DFT results

planar-constrained hexagonal h-AlN with 16.7% of the cations replaced by Mg and 16.7% by Hf, epitaxial constraint: wurtzite-phase (0001), biaxial strain +2%, single quasirandom configuration, Al32Mg8Hf8N48 by HSE06 on r2SCAN+rVV10 geometries (remark: not checked against measurements) => highest filled level relative to the wurtzite film's (aligned at the anions) 0.68 eV, lowest empty level relative to the wurtzite film's (aligned at the anions) -0.63 eV
held-flat layered hexagonal Al0.75Sc0.25N with 6.25% O substituting on the anion sublattice and 2.08% charge-compensating vacancies on the cation sublattice, epitaxial constraint: wurtzite-phase (0001), biaxial strain -3%, single quasirandom configuration, Al35Sc12N45O3 by HSE06 on r2SCAN+rVV10 geometries (remark: not checked against measurements) => highest filled level relative to the wurtzite film's (aligned at the anions) 1.05 eV, lowest empty level relative to the wurtzite film's (aligned at the anions) -0.33 eV